{"formula": "La12ZnAl3", "sg": "P4/mmm", "xc": "DFT-r2SCAN", "absorption of a small sphere in water (400 to 700 nm) [μm²/μm³]": 14, "absorption of a small sphere in water (700 to 1350 nm) [μm²/μm³]": 3.6}